Calculated properties

WNbCrN3 [Imm2] by MS2 -> near-Fermi-level density of states (DOS, window half-width ≈ 0.2 eV) 0.351 states/eV per atom, spin polarisation in the vicinity of the Fermi level 20.33 %, maximum spin magnetic moment on a single atom 2.615 μ_B
In2Ga3AsN4 [P1], +2.4% uniaxial strain along [001], other dimensions held by r²SCAN -> calculated Eg (direct) 0.531 eV